CuPbAs (space group P42/mmc) was studied in optB88-vdW, where its density of states within about 0.2 eV of the Fermi level equals 0.212 states/eV per atom. Within DFT-r2SCAN, CsSr4 (space group R-3m) is found to have a density of states within about 0.2 eV of the Fermi level of 1.347 states/eV per atom. Within WC, WSi2 (tungsten silicide) (space group P6/mmm) is found to have a density of states within about 0.2 eV of the Fermi level of 0.412 states/eV per atom, a mean Fermi velocity of 8.245 10⁵ m/s and an energy relative to the P6222 structure of 614.0 meV/atom. Within DFT-PBE, Rh (space group Fm-3m) (at 12 GPa) is found to have a density of states within about 0.2 eV of the Fermi level of 1.102 states/eV per atom and a mean Fermi velocity of 7.115 10⁵ m/s. rocksalt yttrium monobismuthide (space group Fm-3m) was studied in TPSS, where its density of states within about 0.2 eV of the Fermi level equals 0.148 states/eV per atom. SbTiO3 (space group R3m) was studied in DFT-PBEsol, where its density of states within about 0.2 eV of the Fermi level equals 0.598 states/eV per atom, its spin polarisation near the Fermi level equals 69.18 % and its largest spin moment on one atom equals 0.676 μB. CoCu3In4 (space group P3m1) was studied in DFT-PBE, where its density of states within about 0.2 eV of the Fermi level equals 0.700 states/eV per atom, its spin polarisation near the Fermi level equals -43.90 % and its largest spin moment on one atom equals 1.325 μB. Ni3Cu3Sn2 (space group R-3m) was studied in revPBE, where its density of states within about 0.2 eV of the Fermi level equals 0.432 states/eV per atom.